DFT results

We ran HSE06 on a normal C-C bond near the interface between SiO2 and the polar faces of 4H-SiC (model 4) (1.1 Å into the 4H-SiC from interface 1, the Si face, (0001), of 4H-SiC against SiO2, at a site bonded to 1 C + 3 Si) (remark: one site in one model; one charge is only metastable; this method missed its lab check; includes rebonding) and found that its vertical -1-to-0 level measured from the valence band maximum of 4H-SiC is 2.37 eV, its structural relaxation energy after vertical charging, q = -1 to q = 0 is 1.99 eV and its configuration coordinate displacement ΔQ for the 0/-1 transition is 3.3 amu^½ Å.